At the r2SCAN level, rhombohedral Sr2Pt6BP [No. 166] shows a stiffness coefficient c11 of 170 GPa, a stiffness coefficient c12 of 106 GPa, a stiffness coefficient c13 of 144 GPa, a stiffness coefficient c33 of 193 GPa, a stiffness coefficient c44 of 52.5 GPa and a stiffness coefficient c14 of -18.0 GPa.